Simulation summary

A neutral Te vacancy (3-fold site) in Nb2Te3 (space group P21/m) (30-atom cell) was studied in HSE12s, where its density of states within about 0.4 eV of the Fermi level equals 0.398 states/eV per atom.